Simulation summary

[r2SCAN] ordered Mg1.5Zn0.5BiSbN4 (P1): formation energy referenced to the Pmn21 phases of Mg2BiSbN4 and Zn2BiSbN4 = 1.259 meV atom⁻¹
[HSE06] ordered Mg0.5Zn1.5BiSbN4 (P1): formation energy referenced to the Pmn21 phases of Mg2BiSbN4 and Zn2BiSbN4 = 1.044 meV atom⁻¹